Simulation summary

formula & system & method & remark & minimum In–In distance reached in the cell [Å] & In–O distance of closest approach in the simulation cell [Å] & In–Zn distance of closest approach in the simulation cell [Å] & minimum O–O distance reached in the cell [Å] & O–Zn distance of closest approach in the simulation cell [Å] & minimum Zn–Zn distance reached in the cell [Å] \\
\hline
indium gallium zinc oxide & primary knock-on oxygen atom, layered, Ga/Zn-ordered structure, axes b < a < c, bonded to 3 In and 1 Zn, 182-atom cell at 0 K, kicked about 3° off [001], 60° from pointing at a bonded neighbour, on a line that passes 1.7 Å from the Zn atom 4.1 Å ahead, one trajectory after a recoil of 14.3 eV & r2SCAN molecular dynamics & may be off, as a trajectory didn't conserve energy well & 3.13 & 1.80 & 3.28 & 2.06 & 1.75 & 2.97 \\